Calculated properties

GGA-PBEsol run on trigonal Mn₂Ga₂Si (0001) (space group P-3m1, no. 164), 5.0 Å thick film finished: maximum spin magnetic moment on a single atom = 2.231 μB
r²SCAN run on tetragonal Ba₂HfO₄ (001) (space group I4/mmm, no. 139), 20.0 Å thick film finished: surface energy σ = 0.6 J/m^2